Calculated properties

| Crystal | Space group | Case | Theory | Remark | Result |
|---|---|---|---|---|---|
| F-covered Si(100)-p(2×1) with all dimers doubly occupied (one F per dimer Si) | - | surface F atom (bonded to Si, and to Al of the adsorbate; 0.1 Å above the adsorbate-free surface's top heavy atom) beside intact adsorbed AlCl3, at a coverage of 0.85/nm² | PBEsol ΔSCF on r2SCAN+rVV10 geometries | its lab check passed, but had no case like this; at best metastable, as a reacted form is lower | core-level F 1s binding energy (from the vacuum level of the adsorbate-free surface, calibrated to one measured line) 693.28 eV |
| zinc-blende ZnS(110), with one H2S for each top Zn, a third of them split into SH and H | - | band of the Hf-Cl stretch of Cl bonded to Hf (mixed with the Zn-S stretch of SH bonded to Hf and Zn; one mode per cell) at the reacting site after the step S-H* + HfCl4 → S-HfCl3* + HCl, 1.2 nm² cell | GGA-PBEsol | not checked against measurements; the product may have lower forms; rough, from few k-points | infrared intensity (per cell, summed over both in-plane directions) 100 km/mol |
| OH-terminated m-ZrO2(-111) (4.5 bridging OH nm⁻²) | - | surface O atom (bonded to 3 Zr, and to Ga of the adsorbate; 1.0 Å below the adsorbate-free surface's top heavy atom) beside the adsorbed product of the step O-H* + GaMe3 → O-GaMe2* + CH4, at a coverage of 0.75/nm² | HSE06 ΔSCF on r2SCAN+rVV10 geometries | its lab check passed, but had no case like this; the product may have lower forms | core-level O 1s binding energy (from the vacuum level of the adsorbate-free surface, calibrated to one measured line) 534.64 eV; core-level O 1s binding-energy shift (relative to the substrate's own line) 0.00 eV |
| TaN | P-6m2 | Pd on Ta's site, rich limits set by the pure elements or spontaneous vacancies, ignoring other compounds | RPBE on r2SCAN geometries | not checked against measurements | solution energy (Ta-rich, Pd from bulk Pd) 3.69 eV; solution energy (N-rich, Pd from bulk Pd) 1.80 eV |
| reaction Ru(dmbd)(CO)3* → Ru(CH3C(CH2)C(CH2)CH2)(CO)3* + H* on Al-terminated RuAl(100) precovered with 6.2 CH3 per nm² | - | 1.61 nm² cell, dmbd: 2,3-dimethylbutadiene | optB88-vdW//rev-vdW-DF2 | the same calculation in rev-vdW-DF2 missed its lab check on clean surfaces' barriers; the barrier may be too high, as the path starts above the reactants' lowest state; it binds differently on the clean surface | energy of the transition state less that on the clean surface, both relative to the gas 1.90 eV |
| As3≡Ga• dangling bond near the Al2O3/In0.5Ga0.5As(110) interface | - | 1.2 Å into the In0.5Ga0.5As from interface 1, the upper (110) face of In0.5Ga0.5As against Al2O3, total charge 0, reaction: Ga• + H2O → Ga-OH + H | HISS + transition-state theory with a kT/h prefactor | one path at one site in one model; the released atom ends up bonded, not free; a carrier stays in the bands, so the reacting atoms have another charge; not checked against measurements | log10 of the zero-point-corrected forward rate per second (at 125 °C) 10.8; log10 of the zero-point-corrected forward rate per second (at 400 °C) 11.9; log10 of the zero-point-corrected reverse rate per second (at 125 °C) -2.2; log10 of the zero-point-corrected reverse rate per second (at 400 °C) 4.2 |
| β-Si3N4(0001) covered with NH2 (6.0 nm⁻²) and NH (6.0 nm⁻²) | - | band of the bend of NH bonded to two Si (mixed with the antisymmetric Si-N stretch of NH bonded to two Si; the lower in wavenumber of 2 such; one mode per cell) at the reacting site after the step Ru(chd)(CO)3 → Ru(chd)(CO)2* + CO (chd = 1,3-cyclohexadiene), 1.5 nm² surface cell | r2SCAN+rVV10 | not checked against measurements; the product may have lower forms | infrared intensity (per cell, field normal to the surface) 13 km/mol |
| amorphous indium zinc oxide with an atomic In:Zn ratio of 5:1 | - | O atom (bonded to 3 In; 3.79 Å from the defect) at interstitial H (charge -1; as a hydroxyl; nearest metals Zn at 2.2 Å, In at 2.3 Å, In at 2.6 Å, In at 2.8 Å and In at 3.4 Å) | HSE06 on r2SCAN geometries | such values missed their lab check; a learned potential made the glass; it may ionize in a larger cell; metals trap two of the electrons, and in HSE06 such forms are almost never as stable as charge +1 | quadrupole coupling C_Q of ¹⁷O 5.94 MHz |
| reaction Ru(chd)(CO)3* → Ru(chd)(CO)2* + CO* on Ru(10-15) precovered with 5.9 O per nm² | - | 1.69 nm² cell, chd: 1,3-cyclohexadiene | harmonic transition-state theory on rev-vdW-DF2 | this method missed its lab check on clean surfaces' barriers; the layer rearranges into a higher form than its reference, and a lower one may exist; the search may have missed a lower arrangement of the layer; may be too fast, as any rise to the separated fragments isn't counted | log10 of the reaction probability per collision from the gas (300 °C, if the layer doesn't block it) 0.0 |
| adsorbed Pd monomer on the clean (001) surface of beta-Mo2N | - | - | transition-state theory on rev-vdW-DF2 | the same calculation in r2SCAN+rVV10 missed its lab check on barriers | rate per path of hopping in the easiest direction (25 °C) 1.7e-10 s⁻¹; rate per path of hopping in the easiest direction (100 °C) 5.1e-06 s⁻¹; rate per path of hopping in the easiest direction (250 °C) 0.63 s⁻¹; rate per path of hopping in the easiest direction (400 °C) 420 s⁻¹ |
| purple plague | Fm-3m | vacancy-mediated lanthanum diffusion, replacing aluminum, with an aluminum-site vacancy as its partner | optB86b-vdW on r2SCAN geometries | not checked against measurements | solute-vacancy binding energy (positive if they attract) 1.80 eV |
| interstitial H near the interface of HfO2/SiO2 on Si(110) | - | 6.5 Å on the Si side of interface 1, the top Si(110) face under SiO2, coordinated by 2 Si at charge +1 and by 1 Si at charge -1 | r2SCAN meta-GGA | one site in one model; a metastable level in HSE06; the same calculation in HSE06 missed its lab check | transition level above valence band of Si (+1/0) 0.69 eV; transition level above valence band of Si (0/-1) 0.44 eV |
| N at the O site near the Al0.25Ga0.75N(0001) interface with Al2O3 on top | - | interface 1, Al0.25Ga0.75N (0001) (Ga face)/amorphous Al2O3, d = 2.8 Å into the Al2O3, site bonded to 4 Al atoms | HISS | one site in one model; the same calculation in HSE06 missed its lab check | transition level above valence band of Al0.25Ga0.75N (+3/+2) 0.99 eV |
| CH3CHCH2* → CH3CHCH* + H* on the Si/Ti-terminated C54-TiSi2(131) surface (lattice parameters a < b < c) | - | - | rev-vdW-DF2 | - | C-H distance in the transition state (breaking bond) 1.58 Å; magnitude of the transition state's imaginary frequency (rigid slab) 846 cm-1; net Bader charge on the adsorbate in the transition state -1.75 e; zero-point correction to the forward barrier -0.17 eV |
| gaseous Rh(MeCp)(CO)2 | - | name: dicarbonyl(methylcyclopentadienyl)rhodium | G0W0@ωB97X-D3(BJ)//ωB97X-D3(BJ) | not checked against measurements | binding energy of occupied level 13 (counted from the highest, with levels of like energy grouped) 15.7 eV; binding energy of occupied level 14 (counted from the highest, with levels of like energy grouped) 15.9 eV; binding energy of occupied level 15 (counted from the highest, with levels of like energy grouped) 17.1 eV; binding energy of occupied level 16 (counted from the highest, with levels of like energy grouped) 18.0 eV; binding energy of occupied level 17 (counted from the highest, with levels of like energy grouped) 18.4 eV; binding energy of occupied level 18 (counted from the highest, with levels of like energy grouped) 18.5 eV |
| Ni2Si | Pnma | Re migration by the vacancy mechanism, on Ni's site, paired with a vacancy of Ni, axes b < a < c | optB86b-vdW on r2SCAN geometries | the same calculation in r2SCAN missed its lab check | activation energy of diffusion at a fixed vacancy concentration 1.63 eV |
| NiCp adsorbed on Al-terminated Ni2Al3(10-11) | - | - | optB88-vdW//rev-vdW-DF2 | the same calculation in rev-vdW-DF2 missed its lab check | formation energy (against Ni(s), CH4(g) and H2(g)) 3.50 eV |
| sapphire (alumina) | - | Be_{Al} center, charge 0, spin 1/2, about C1 symmetry, nucleus: Al with 6 O at 1.85 to 1.97 Å, 3.35 Å from the atom with the most spin | HSE06 hybrid DFT | the isotropic part lacks core polarization | isotropic ²⁷Al hyperfine coupling a -4.68 MHz; axial ²⁷Al hyperfine coupling b (A∥ = a + 2b) 0.45 MHz |
| bilayer-stepped 4H-SiC(0001), otherwise H-saturated | - | reaction SiH3* + H* → SiH2* + H2(g) (elimination from an adsorbed fragment; the group's H leaves with the other site's H) at an atom of a step's edge and a top atom bonded to it (C-SiH3 and Si-H), 2.62 nm² supercell | r2SCAN+rVV10 | not checked against measurements | activation barrier (from the start of the path) 3.11 eV; reverse barrier (from the adsorbed products) 1.25 eV |
| clean Pt(111) | - | surface Pt atom (bonded to 9 Pt, and to Cl of the adsorbate; 0.1 Å above the adsorbate-free surface's top heavy atom) beside reacted ClF3 (split into ClF (on Pt) and 2 × F (on Pt)), at a coverage of 0.94/nm² | PBEsol ΔSCF on r2SCAN+rVV10 geometries | its lab check passed, but had no case like this; other products may be lower | core-level Pt 4f7/2 binding energy (from the Fermi level, calibrated to one measured line) 71.19 eV; core-level Pt 4f7/2 binding-energy shift (relative to the substrate's own line) 0.13 eV |
| monoclinic gallium oxide | - | (V_{Ga}–In_{Ga}) defect complex, charge -2, spin 1/2, on the Ga site with 4 O at a mean 1.84 Å and the Ga site with 6 O at a mean 2.00 Å, about Cs symmetry, nucleus: Ga with 6 O at 1.93 to 2.06 Å, part of the defect, 3.59 Å from the atom with the most spin | r2SCAN on HSE06 geometries | - | quadrupole coupling eQVzz/h of ⁶⁹Ga 9.69 MHz; net spin on the atom (in its Voronoi cell) 0.000 electrons |
| OsSi | Pm-3m | free-standing 0.94 nm diameter [100] nanowire, 16 atoms per repeat, as Os8Si8, 300 K, current along the wire | RPBE on rescaled r2SCAN geometries | not checked against measurements; functionals differ widely on its moments; its moments gain little, and may vanish with more k-points | ballistic conductance (Fermi level shifted by -0.2 eV) 8.51 G₀; ballistic conductance (Fermi level shifted by -0.1 eV) 8.60 G₀; ballistic conductance (Fermi level shifted by +0.1 eV) 8.90 G₀; ballistic conductance (Fermi level shifted by +0.2 eV) 9.65 G₀ |
| hydrolytic cleavage of the silicon–nitrogen bond of the SiCN model compound SiF3-N(CH3)2 facilitated by aqueous H3PO4 | - | 3 additional explicit water molecules, 1 M etchant, associative mechanism | ωB97M-V/SMD//B3LYP-D4 | this method missed its lab check | Gibbs energy of the third intermediate relative to the separated reactants (adduct, 25 °C) -53.8 kJ/mol; Gibbs energy of the product complex relative to the separated reactants (25 °C) -95.8 kJ/mol |
| one Ta atom dissolved in the fluorosilicate dielectric (SiOF) with 7% F | - | energetically preferred site of each cell, arithmetic mean over cells | r2SCAN meta-GGA | not checked against measurements; the glass is a bond-switching model | transition level above valence band (+3/+2) 1.36 eV; transition level above valence band (+2/+1) 1.78 eV; transition level above valence band (+1/0) 3.15 eV |
| Co(Me-amd)2 adsorbed on Si-terminated CoSi2(111) precovered with 16.1 Si per nm² | - | 1.49 nm² cell, Me-amd: N,N'-dimethylacetamidinate | optB88-vdW//rev-vdW-DF2 | the same calculation in rev-vdW-DF2 missed its lab check on clean surfaces | adsorption energy (negative if bound) -3.95 eV; change in adsorption energy from the clean surface (positive if weaker) 0.14 eV |
| SiClN(CH3)2(ads) → N(CH3)2(ads) + SiCl(ads) on mixed-terminated (Si/Ti) Ti5Si3(0001) | - | - | r2SCAN+rVV10//rev-vdW-DF2 | the same calculation in rev-vdW-DF2 missed its lab check; run without spin, with rev-vdW-DF2's change with spin added; the program warned about an electronic state | activation barrier from the adsorbed reactant 1.41 eV |
| the reaction AlI4* → AlI3* + I* on Al/Cu-terminated θ-CuAl2(101) | - | - | harmonic transition-state theory on optB88-vdW//rev-vdW-DF2 | the same calculation in rev-vdW-DF2 missed its lab check on barriers | log10 of the forward rate constant in s⁻¹ (200 °C) 8.9; log10 of the forward rate constant in s⁻¹ (300 °C) 9.5; log10 of the forward rate constant in s⁻¹ (400 °C) 10.0; log10 of the backward rate constant in s⁻¹ (300 °C, per site at unit coverages) 1.7 |
| Cl diffusion along the coincidence interface of W(001) with TiN(001) | - | matched at 8:9 surface cells, rotated by 45°, TiN strained by -0.2% and -0.2% | r2SCAN meta-GGA | this method missed its lab check; an idealized interface | energy of the substitutional Cl above the most stable state of Cl there 0.06 eV; energy of the pair of substitutional Cl and a vacancy on W sites above the most stable state of Cl there 0.11 eV; energy of the Cl interstitial or interstitialcy above the most stable state of Cl there 0.00 eV |
| amorphous gallium zinc oxide with an atomic Ga:Zn ratio of 1:1 | - | O atom (neighbours Ga at 1.81 Å (which has 4 O), Ga at 1.84 Å (4 O), Zn at 2.11 Å (4 O); 3.52 Å from the defect) at an O vacancy (charge +2; the missing O was bonded to 2 Ga and 1 Zn; nearest metals Zn at 2.5 Å, Ga at 2.9 Å, Ga at 2.9 Å, Zn at 2.9 Å and Ga at 3.1 Å) | LAK on r2SCAN geometries | such values missed their lab check; a learned potential made the glass; includes a lasting rearrangement of the glass | quadrupole coupling C_Q of ¹⁷O 4.10 MHz; field-gradient asymmetry η 0.59 |
| hydroxylated ZnO(10-10) surface of wurtzite with 3.0 terminal OH, 3.0 bridging OH and 3.0 H2O molecules per nm² | - | N atom (in C9H24HfN3; bonded to 2 C and Hf; one of 3 alike) of the adsorbed product of the step O-H* + Hf(NEtMe)4 → O-Hf(NEtMe)3* + HNEtMe, at a coverage of 0.75/nm² | HSE06 ΔSCF on r2SCAN+rVV10 geometries | its lab check passed, but had no case like this; the product may have lower forms | core-level N 1s binding energy (from the vacuum level of the adsorbate-free surface, calibrated to one measured line) 401.85 eV |
| H3PO4-assisted aqueous Si–N bond hydrolysis at SiF2-NH in the cyclic silicon nitride cluster model SiF2NH(SiH2NH) | - | 3 additional explicit water molecules, 1 M etchant, associative mechanism | PBE0-D3(BJ)/SMD//B3LYP-D4 | this method missed its lab check; in ωB97M-V/SMD it lies below a neighboring minimum, so is no barrier from that side | Gibbs energy of the fourth transition state relative to the separated reactants (H transfer, 25 °C) -33.3 kJ/mol |
| amorphous In-Ga-Zn oxide (In:Ga:Zn = 2:1:2) | - | Zn atom (bonded to 4 O at 1.96 to 2.06 Å), defect-free, quenched sample 5 | LAK on r2SCAN geometries | such values missed their lab check; a learned potential made the glass | quadrupole coupling C_Q of ⁶⁷Zn 39.0 MHz |